Simulation summary

formula  case  method  remark  energy of the substitutional N above the most stable state of N there [eV]  energy of the interstitial N above the most stable state of N there [eV]
N diffusion along the coincidence interface of Cu(111) with N-terminated WC-type TaN(0001)  4:3 supercell match, relative rotation 30°, with the strain (-0.6% and -0.6%) applied to TaN  DFT-PBEsol  the same calculation in r2SCAN missed its lab check; an idealized interface  0.21  0.00
nitrogen interfacial diffusion at the coincidence-lattice interface of Cu(111) against Si3N4(0001) in its β phase  9:1 supercell match, relative rotation 0°, with the strain (-0.3% and -0.3%) applied to Si3N4  RPBE  the same calculation in r2SCAN missed its lab check; an idealized interface  0.48  0.00